DFT results

gas-phase reaction CH3CH2OH + cyclo[OSiH2OSiH2OSiH2] → CH3CH2OSiH2OSiH2OSiH2OH, second reactant: a molecular model of a siloxane ring of three Si; surface modeled: silica / r²SCAN-D4//ωB97X-D3(BJ) (remark: not checked against measurements) / Δ_rH(298 K): -34.3 kJ mol⁻¹
S substituting for Ni at the coincidence interface of Pnma NiSi(010) with Ta-terminated WC-type TaN(0001), Γ = 1/1.42 atoms/nm², 5:19 interface supercell, twisted by 7.4°, TaN lattice strained 3.5% and -3% / r2SCAN meta-GGA (remark: not checked against measurements; an idealized interface, with no sites tried inside the TaN) / minimum segregation energy over all sites, relative to a substitutional site in bulk NiSi (negative if bound): -2.71 eV
Mo–Tl pair (neutral atoms, isolated), most stable electronic state found / scalar-relativistic r²SCAN / highest occupied molecular orbital energy at a separation of 0.9 Å: -3.81 eV / highest occupied molecular orbital energy at a separation of 1 Å: -3.78 eV / highest occupied molecular orbital energy at a separation of 1.1 Å: -3.74 eV / highest occupied molecular orbital energy at a separation of 1.2 Å: -3.71 eV / highest occupied molecular orbital energy at a separation of 1.3 Å: -3.88 eV / highest occupied molecular orbital energy at a separation of 1.4 Å: -3.90 eV
ligand exchange [MoO2Cl(OH)(H2O)2] + Cl⁻ + H⁺ ⇌ [MoO2Cl2(H2O)2] + H2O in water / ωB97M-V/SMD//B3LYP-D4 with 12 explicit outer waters (remark: not checked against measurements, and ωB97M-V/SMD's mean absolute error on binding constants is 1.8 log units) / log K_eq at 25 °C: -6.1 / Δ_rG⦵(25 °C): 34.8 kJ mol⁻¹
CsCl-type RuAl Σ3 (112)[1-10] symmetric tilt boundary with Co replacing Al, solute coverage of 4.59 nm⁻² / PBEsol + Landauer transport (remark: the same calculation in r2SCAN missed its lab check on pure metals' clean boundaries; what a magnetic solute adds depends strongly on the functional; may not be converged) / RA of the spin-up channel alone: 1.94 fΩ m² / spin-down RA product: 4.25 fΩ m²
a-Ga2O3, Ga atom (neighbours O at 1.87, 2.00, 2.05 and 2.06 Å; H at 1.52 Å; nearest metal Ga at 3.03 Å; 1.52 Å from the defect) at an O vacancy holding one H (charge -1; as H on metal; the missing O was bonded to 3 Ga; nearest metals Ga at 1.1 Å, Ga at 1.6 Å, Ga at 2.5 Å, Ga at 3.1 Å and Ga at 3.4 Å) / r2SCAN meta-GGA (remark: not checked against measurements; a learned potential made the glass; metals trap two of the electrons, and in HSE06 such forms are almost never as stable as charge +1; without the cell's charged background, about 0.2 eV higher per unit of positive charge; with the core hole its sign may differ) / initial-state contribution to the Ga 1s binding energy shift from the average over Ga atoms in the defect-free film: -0.37 eV / Ga 1s BE shift (initial state only, same atom, defective minus pristine): -0.56 eV
reaction Cu(dmap)2* → Cu(CH3N(CH3)CH2C(CH3)O)(dmap)* + H* on Cu(111), dmap: 1-dimethylamino-2-propoxide / harmonic transition-state theory on RPBE//rev-vdW-DF2 / log10 k_fwd (s⁻¹) at 200 °C: 4.8 / log10 k_fwd (s⁻¹) at 300 °C: 6.4 / log10 k_fwd (s⁻¹) at 400 °C: 7.4 / log10 of the reverse rate constant in s⁻¹ at 300 °C, per site at unit coverages: 3.4 / reactive sticking coefficient at 300 °C (log10): -12.3
reaction Rh(chd)* + O* → Rh* + cyclo[CH(O)CH2CH2CHCHCH]* on Rh(111), chd: 1,3-cyclohexadiene / harmonic transition-state theory on r²SCAN+rVV10//rev-vdW-DF2 (remark: the same calculation in rev-vdW-DF2 missed its lab check on barriers; the saddle is only one stage's, and another may be higher; DFT didn't follow the whole path; the slab's lower magnetic state isn't used) / log10 of the forward rate constant in site⁻¹ s⁻¹ at 200 °C and unit coverages: -6.3 / log10 of the forward rate constant in site⁻¹ s⁻¹ at 300 °C and unit coverages: -3.2 / log10 of the forward rate constant in site⁻¹ s⁻¹ at 400 °C and unit coverages: -1.0 / log10 of the reverse rate constant in s⁻¹ at 300 °C, per site at unit coverages: 3.0